{"compound": "WCS", "space_group": "C2/m", "system": "at 2.5 GPa", "method": "rev-vdW-DF2", "computed band gap [eV]": 0.00}
{"compound": "Ta2MoVC4", "space_group": "C2/m", "system": "+2% biaxial strain in the (001) plane, other dimensions held", "method": "PBE", "computed band gap [eV]": 0.00}